{"formula": "Ca4PdIn (001)", "sg": "C2/c, no. 15", "case": "8.4 Å film", "xc": "DFT-r2SCAN", "E_surf [J m⁻²]": 0.69}
{"formula": "Pd8SnAs2 (100)", "sg": "P-1, no. 2", "case": "13.4 Å film", "xc": "DFT-r2SCAN", "E_surf [J m⁻²]": 1.19}
{"formula": "SrNiF6 (11-20)", "sg": "R-3m, no. 166", "case": "3.6 Å film", "xc": "r2SCAN-L", "remark": "doubtful: it includes the strain energy of another functional's geometry", "E_surf [J m⁻²]": 0.32}
{"formula": "Pd2Au3CuSn6 (110)", "sg": "C2/m, no. 12", "case": "4.1 Å film", "xc": "PET-OMat-S (machine-learned potential)", "E_surf [J m⁻²]": 0.59}
{"formula": "Mg3Ir2Cu (100)", "sg": "Cmmm, no. 65", "case": "4.3 Å film", "xc": "DFT (LDA)", "remark": "doubtful: it includes the strain energy of another functional's geometry", "E_surf [J m⁻²]": 1.62}
{"formula": "Rh2O3(II)-type In2O3 (010)", "case": "11.1 Å film", "xc": "DFT (LDA)", "remark": "doubtful: it includes the strain energy of another functional's geometry", "E_surf [J m⁻²]": 1.63}
{"formula": "Rh3GeBi2 (100)", "sg": "Cmc21, no. 36", "case": "11.6 Å film", "xc": "PET-OMAD-S (machine-learned potential)", "E_surf [J m⁻²]": 0.71}
{"formula": "Nb6VPd (100)", "sg": "I4/mmm, no. 139", "case": "4.6 Å film", "xc": "DFT-PBEsol", "E_surf [J m⁻²]": 2.32}
{"formula": "Sr2YTaO6", "sg": "P21/c", "case": "(010) surface, 8.8 Å film", "xc": "MACE-MPA-0 (machine-learned potential)", "E_surf [J m⁻²]": 1.03}
{"formula": "ScHfAg (110)", "sg": "Pnma, no. 62", "case": "8.5 Å film", "xc": "WC", "remark": "doubtful: it includes the strain energy of another functional's geometry", "E_surf [J m⁻²]": 1.69}
{"formula": "Cd3SSe2 (010)", "sg": "Cc, no. 9", "case": "6.4 Å film", "xc": "DFT-PBEsol", "E_surf [J m⁻²]": 0.41}
{"formula": "LaRhAl2 (110)", "sg": "Cmcm, no. 63", "case": "11.8 Å film", "xc": "DFT-r2SCAN", "E_surf [J m⁻²]": 1.44}
{"formula": "Hg3Zn2Te5 (100)", "sg": "Imm2, no. 44", "case": "4.5 Å film", "xc": "DFT-r2SCAN", "E_surf [J m⁻²]": 0.17}
{"formula": "BaSr2CaSb2O (100)", "sg": "I4mm, no. 107", "case": "9.9 Å film", "xc": "DFT-PBEsol", "E_surf [J m⁻²]": 0.64}
{"formula": "HgSb2 (110)", "sg": "I41/amd, no. 141", "case": "10.3 Å film", "xc": "DFT-HSE06", "remark": "doubtful: it includes the strain energy of another functional's geometry", "E_surf [J m⁻²]": 0.41}
{"formula": "Pd3Se (100)", "sg": "Cmcm, no. 63", "case": "3.8 Å film", "xc": "DFT-r2SCAN", "E_surf [J m⁻²]": 1.41}
{"formula": "theta-Al2Cu", "sg": "I4/mcm", "case": "(101) surface, 9.4 Å film", "xc": "EAM (force field)", "E_surf [J m⁻²]": 1.22}
{"formula": "CuBiS2 (11-20)", "sg": "R-3m, no. 166", "case": "6.3 Å film", "xc": "DFT-PBEsol", "E_surf [J m⁻²]": 0.40}
{"formula": "LaAuZn2 (001)", "sg": "Cmcm, no. 63", "case": "6.8 Å film", "xc": "BEEF-vdW", "remark": "doubtful: it includes the strain energy of another functional's geometry", "E_surf [J m⁻²]": 0.93}
{"formula": "B19 WIr (001)", "case": "14.4 Å film", "xc": "PET-OMat-S (machine-learned potential)", "E_surf [J m⁻²]": 2.46}
{"formula": "YVN2 (11-20)", "sg": "P63/mmc, no. 194", "case": "6.1 Å film", "xc": "MACE-MPA-0 (machine-learned potential)", "E_surf [J m⁻²]": 1.15}
{"formula": "Cs2TaBr6 (110)", "sg": "Fm-3m, no. 225", "case": "3.8 Å film", "xc": "DFT-HSE06", "remark": "doubtful: it includes the strain energy of another functional's geometry", "E_surf [J m⁻²]": 0.08}
{"formula": "GaAl4AsSb4 (100)", "sg": "Imm2, no. 44", "case": "6.4 Å film", "xc": "DFT-PBEsol", "E_surf [J m⁻²]": 0.66}
{"formula": "Rb2AgCoCl6", "sg": "P-3m1", "case": "(10-10) surface, 17.8 Å film", "xc": "PET-OMat-S (machine-learned potential)", "E_surf [J m⁻²]": 0.08}
{"formula": "YNiZnSi2 (100)", "sg": "I-4m2, no. 119", "case": "3.9 Å film", "xc": "MACE-MPA-0 (machine-learned potential)", "E_surf [J m⁻²]": 1.41}
{"formula": "rock-salt GaP", "sg": "Fm-3m", "case": "(001) surface, 10.2 Å film", "experiment": "GaP (F-43m): surface energy 0.94 J/m² ((110) face, fracture energy, fracture experiments)", "xc": "PBEsol+D3(BJ)", "remark": "doubtful: it includes the strain energy of another functional's geometry", "E_surf [J m⁻²]": 0.89}
{"formula": "CsTl2NbTe4", "sg": "I-42m", "case": "(100) surface, 12.3 Å film", "xc": "DFT-r2SCAN", "E_surf [J m⁻²]": 0.16}
{"formula": "CrPdAs", "sg": "P-62m", "case": "(10-10) surface, 5.6 Å film", "xc": "DFT-r2SCAN", "E_surf [J m⁻²]": 1.05}
{"formula": "RuNi2Cu2 (10-11)", "sg": "R-3m, no. 166", "case": "8.8 Å film", "xc": "rev-vdW-DF2", "remark": "doubtful: it includes the strain energy of another functional's geometry", "E_surf [J m⁻²]": 2.42}
{"formula": "Ti2Si (100)", "sg": "I4/mcm, no. 140", "case": "6.1 Å film", "xc": "DFT-r2SCAN", "E_surf [J m⁻²]": 2.85}
{"formula": "Rb2LaOsO6 (110)", "sg": "Fm-3m, no. 225", "case": "9.0 Å film", "xc": "DFT-r2SCAN", "E_surf [J m⁻²]": 0.84}
{"formula": "Ti2Pd2In (100)", "sg": "P4/mbm, no. 127", "case": "3.7 Å film", "xc": "DFT-PBEsol", "E_surf [J m⁻²]": 1.77}